Computed values

8H-ZnS, neutral vacancy on the sulfur sublattice (site 3 of 4), 48-atom cell, S-rich growth conditions | DFT (PBEsol) | formation energy: 3.63 eV